Calculated properties

Mg3ZnO4 in P4/mmm, (110) surface, 10.6 Å film; PBEsol; surface energy per unit area 0.94 J m-2
corundum-type Lu2S3(0001) surface, 12.0 Å thick; PBEsol; E_vac − E_VBM 7.12 eV
Al4C5HfZr in R3m, No. 160, neutral native C interstitial, 33-site supercell; PBEsol; DOS within ~0.4 eV of EF 0.127 states/eV per atom
Pt3Se4S2 in R3; PET-OMat-S (machine-learned potential) (remark: doubtful: it includes the strain energy of another functional's geometry); E_form -0.35 eV atom⁻¹
HfSSe3Ta in Cm, No. 8, Sb-for-S substitution, 16.7% Sb doping; PBE+D3(BJ); DOS within ~0.4 eV of EF 0.360 states/eV per atom
AsGa3In2Sb4 in Cm, No. 8; PET-OMat-S (machine-learned potential); E_form -0.15 eV atom⁻¹
Al6As5P in P31m, No. 157; r2SCAN+D3(BJ)-ATM; V/N 22.2 Å³/atom
KAg3Se2 in C2/m, (110) surface, 4.2 Å film; PBE; surface energy per unit area 0.21 J m-2
MoS2Se2W in Cm, No. 8, isolated sheet, 3 layers thick; LDA (remark: doubtful); E_vac − E_VBM 5.29 eV
GeSb2SeTe3, isolated sheet; PBEsol (remark: doubtful); E_vac − E_VBM 4.97 eV
LiBeAs in P4/nmm, (001) surface, 18.2 Å film; PBEsol+D3(BJ); electron affinity (EA) 2.11 eV
MoTa(100) surface in Cmmm, No. 65, 4.9 Å thick; PBE; surface energy per unit area 3.14 J m-2
rock-salt TiN in Fm-3m, neutral N interstitial, 54-atom cell; WC; DOS within ~0.4 eV of EF 0.373 states/eV per atom
Sb2Se2Te in R3m, No. 160, isolated sheet, 1L; LDA (remark: doubtful); electron affinity (EA) 4.83 eV
SC16 AsGa(110) surface, 7.3 Å thick; r²SCAN (remark: doubtful: it includes the strain energy of another functional's geometry); surface energy per unit area 0.68 J m-2; vs experiment: AsGa (F-43m): surface energy = 0.87 J/m² ((110) face, fracture energy, fracture experiments)
rock-salt AgCl in Fm-3m, (110) surface, 15.4 Å film; r²SCAN; E_vac − E_VBM 5.86 eV; vs experiment: AgCl (Fm-3m): ionisation energy = 6 eV (photoemission threshold)